First-principles data

We ran HISS on a (11-20) slab of Na2Nb2Se3S (space group P3m1, #156) (8.7 Å film) (remark: doubtful: it includes the strain energy of another functional's geometry) and found that its surface formation energy is 0.93 J/m².

When a (110) slab of In3NP2 (space group Cmc2_1, #36) (11.5 Å film) is calculated with r2SCAN, the surface formation energy is 0.61 J/m².

When a (0001) slab of NpPd3 (space group P6_3/mmc, #194) (7.1 Å film) is calculated with LDA (remark: doubtful: it includes the strain energy of another functional's geometry), the surface formation energy is 1.71 J/m².

When the (100) surface of V4Ru4Ni5 (space group I4/m) (9.2 Å film) is calculated with HSE06 (remark: doubtful: it includes the strain energy of another functional's geometry), the surface formation energy is 2.98 J/m².

We ran BEEF-vdW on the (010) surface of V5Mn6Ge (space group Cmmm) (6.0 Å film) (remark: doubtful: it includes the strain energy of another functional's geometry) and found that its surface formation energy is 2.57 J/m².

We ran MS0 on a (001) slab of Pb5Sn2Se7 (space group C2/m, #12) (9.5 Å film) (remark: doubtful: it includes the strain energy of another functional's geometry) and found that its surface formation energy is 0.24 J/m².

We ran HSE06 on a (001) slab of clinopyroxene CaZnGe2O6 (space group C2/c, #15) (5.2 Å film) and found that its surface formation energy is 0.84 J/m².

When a (110) slab of Ni3Cu7 (space group C2/m, #12) (10.2 Å film) is calculated with LDA (remark: doubtful: it includes the strain energy of another functional's geometry), the surface formation energy is 2.72 J/m².

We ran r2SCAN+D3(BJ) on the (11-20) surface of HfWN (space group P3m1) (7.8 Å film) and found that its surface formation energy is 2.86 J/m².

We ran vdW-DF on a (010) slab of In4AlAsSb4 (space group Imm2, #44) (9.0 Å film) (remark: doubtful: it includes the strain energy of another functional's geometry) and found that its surface formation energy is 0.43 J/m².

We ran PBEsol on a (010) slab of ScAsTe (space group Pnma, #62) (5.8 Å film) and found that its surface formation energy is 1.07 J/m².

We ran PBEsol on a (001) slab of ScNi4As2 (space group P4_2/mnm, #136) (9.3 Å film) and found that its surface formation energy is 1.84 J/m².

When the (100) surface of BaMgAsH (space group P4/nmm) (11.0 Å film) is calculated with LDA, the surface formation energy is 0.97 J/m².

We ran WC on a (100) slab of Zn3Sb2 (space group P-1, #2) (8.4 Å film) (remark: doubtful: it includes the strain energy of another functional's geometry) and found that its surface formation energy is 0.38 J/m².

We ran r2SCAN+D3(BJ) on a (001) slab of MgZnS2 (space group Pnma, #62) (13.7 Å film) and found that its surface formation energy is 0.75 J/m².

We ran HSE06 on a (11-20) slab of Co2AgCu (space group R3m, #160) (5.2 Å film) (remark: doubtful: it includes the strain energy of another functional's geometry) and found that its surface formation energy is 1.19 J/m².

When a (010) slab of PtNi2Cu3 (space group Cm, #8) (6.5 Å film) is calculated with MACE-MPA-0 (machine-learned potential), the surface formation energy is 1.81 J/m².

When a (11-20) slab of BeZn3S2Se2 (space group R3m, #160) (5.7 Å film) is calculated with r2SCAN, the surface formation energy is 0.51 J/m².

We ran PBEsol on a (100) slab of Fe3Pt2Ni (space group C2/m, #12) (19.2 Å film) and found that its surface formation energy is 1.77 J/m².

We ran r2SCAN on a (0001) slab of Ta3Mo4 (space group R-3m, #166) (6.5 Å film) and found that its surface formation energy is 3.72 J/m².

We ran optPBE-vdW on a (010) slab of PtAu4Ag (space group Cmc2_1, #36) (22.1 Å film) (remark: doubtful: it includes the strain energy of another functional's geometry) and found that its surface formation energy is 1.08 J/m².

We ran HSE06 on a (110) slab of Co3Cu (space group P4/mmm, #123) (3.5 Å film) (remark: doubtful: it includes the strain energy of another functional's geometry) and found that its surface formation energy is 1.72 J/m².

When a (101) slab of PdNi2Al3 (space group P4/mmm, #123) (5.5 Å film) is calculated with HSE06 (remark: doubtful: it includes the strain energy of another functional's geometry), the surface formation energy is 2.05 J/m².

When a (111) slab of Sc3Sn (space group Pm-3m, #221) (7.7 Å film) is calculated with PBEsol, the surface formation energy is 1.21 J/m².